Calculated properties

crystal & theory & E_surf [J m⁻²] \\
\hline
(001) brown phase BaNd2CuO5 surface & r2SCAN & 1.31 \\